Calculated properties

According to HISS, a V_O + H + F complex near the a-SiO2/a-InGaZnO4 interface (z = 0.3 Å into amorphous SiO2, with z = 0 at interface 1) (remark: one site in one model; not checked against measurements) has a binding energy of one H and one F atom with respect to free atoms, positive for bound, Fermi level at the amorphous InGaZnO4 conduction-band edge of 8.57 eV.